Simulation summary

CH on the (0001) surface of ruthenium precovered with 3.9 oxygen atoms per nm², 1.02 nm² cell / optB88-vdW//rev-vdW-DF2 (remark: the same calculation in rev-vdW-DF2 missed its lab check on clean surfaces) / formation energy w.r.t. CH4(g) + H2(g) 0.98 eV / change in adsorption energy relative to the clean surface (positive = weaker binding) 0.50 eV
SiH3 adsorbed on Si-terminated tetragonal MoSi2(112) precovered with 4.0 N(CH3)2 per nm², 1.24 nm² cell / optB88-vdW//rev-vdW-DF2 (remark: the same calculation in rev-vdW-DF2 missed its lab check on clean surfaces; an adsorbed state may be short-lived) / formation energy w.r.t. SiH4(g) + H2(g) -0.36 eV / change in adsorption energy relative to the clean surface (positive = weaker binding) 0.45 eV
AlH3I adsorbed on Al-terminated Al3Ti(110) / optB88-vdW//rev-vdW-DF2 (remark: the same calculation in rev-vdW-DF2 missed its lab check; some starts fell apart, so it may be short-lived) / formation energy referenced to solid Al and gas-phase HI and H2 -2.28 eV
adsorbed SiH2I on Ni–Si-terminated NiSi(010) (lattice constants ordered b < a < c) / RPBE//rev-vdW-DF2 (remark: the same calculation in rev-vdW-DF2 missed its lab check) / energy of formation from SiH4(g), HI(g) and H2(g) -1.04 eV
O interstitial near the amorphous Al2O3/amorphous InGaZnO4 interface, 2.3 Å into the amorphous InGaZnO4 from interface 1, bonded to 2 O at charge +2, bonded to 2 Ga + 1 Zn at charge -2, Fermi level at the VBM of amorphous InGaZnO4, against O2 molecules / hybrid DFT (HSE06) (remark: one site in one model; includes a wider rearrangement of the stack; the defect moves or rebonds away from this site; not converged with the cell's size; not checked against measurements) / E_f (q = -2) 4.11 eV
Rh [Fm-3m], V(Rh), in a larger cell of 256 sites / DFT (r2SCAN) (remark: this method missed its lab check on diffusion in compounds, but not in pure metals) / E_form 1.78 eV
interstitial O in amorphous In-Ga-O with an In/Ga atomic ratio of 2/1, at a site where it rests at charge 0 as a peroxide ion, with O bonded to Ga at 1.96 Å, Ga at 2.23 Å, and O bonded to Ga at 1.96 Å, In at 2.28 Å, Fermi level at the conduction band minimum, against ½O2 / DFT (r2SCAN) (remark: a learned potential made the glass; not checked against measurements, and a related check on crystals missed; one site in one model) / E_f (q = 0) 0.94 eV / E_f (q = -2) -0.17 eV
adsorbed CH3CHC on Al/Sc-terminated Al3Sc(111) / RPBE//rev-vdW-DF2 (remark: the same calculation in rev-vdW-DF2 missed its lab check) / formation energy w.r.t. CH4(g) + H2(g) 3.53 eV